Computed values

HSE gives caesium lead bromide in P4/mbm (-3% axial strain in the [001] direction) a mean transverse strain ε_trans of 0.894 %.
HSE gives RuAl3 in P63/mmc an electronic density of states near the Fermi level (within about 0.2 eV) of 0.205 states/eV per atom.
RPA@r2SCAN gives palladium monoselenide in P63/mmc an energy relative to the R-3m phase of -65.24 meV atom⁻¹.
HSEsol predicts that WRh3 in Pm-3m (remark: without LO-TO splitting) has a highest phonon wavenumber at q = 0 (without LO–TO splitting) of 232 cm^-1.
DFT-LDA predicts that Co7Sn in Fm-3m (+2.4% axial strain in the [110] direction) has a mean atomic volume of 11.2 Å^3/atom.
As measured, TiS2 (P-3m1) at ambient pressure has a density of 3.22 g/cm³ (approximate). r2SCAN+D3(BJ) predicts that titanium disulphide in R-3m (P = 4 GPa) has a length of lattice vector a of 3.348 angstrom, a c of 17.65 angstrom, a ρ of 3.257 g/cc, an avg. NN distance r_NN of 2.392 angstrom, a smallest first-neighbour distance of titanium of 2.392 angstrom and a longest Ti bond length in the first coordination shell of 2.392 angstrom.
optB86b-vdW predicts that Pt10CuNi in P2/m has a magnetic moment per atom of 0.11 Bohr magnetons per atom.
r²SCAN gives VRuCoSi3 in Pmm2 an electronic density of states near the Fermi level (within about 0.2 eV) of 0.495 states/eV per atom.